| Formula | Space group | Functional | Remark | Result |
|---|---|---|---|---|
| TlTaF6 | R-3m, no. 166 | PET-MAD-S 1.6 (machine-learned potential) | - | elastic constant C11 26.53 GPa; elastic constant C12 12.43 GPa; elastic constant C13 8.80 GPa; elastic constant C33 26.34 GPa; elastic constant C44 0.71 GPa |
| Ba6TiO8 | Fm-3m | DFT (r2SCAN) | doubtful: two programs disagree under PBEsol | elastic constant C11 145.1 GPa |